| compound | symmetry | case | theory | density of states within about 0.4 eV of the Fermi level [states/eV per atom] |
|---|---|---|---|---|
| Ta4Ga2N | Pbam, No. 55 | neutral gallium monovacancy, supercell of 28 atoms | r2SCAN+SOC | 0.440 |